DFT results

YScGaN$_3$ (space group P3m1), (0001) in-plane biaxial strain of +1.5%, no out-of-plane cell relaxation | DFT-PBE | electron effective mass m*: 0.39 m_e
KSrHfBiO$_6$ (space group F$\bar{4}$3m), (111) in-plane biaxial strain of +1.5%, no out-of-plane cell relaxation | DFT-PBE (remark: doubtful) | calculated smallest valence-to-conduction band gap at the same k-point: 0.959 eV